Simulation summary

Co2CaSiO6 (space group C2/m), (10-1) facet, no spin / r2SCAN+rVV10 / ionization potential (IP) 4.83 eV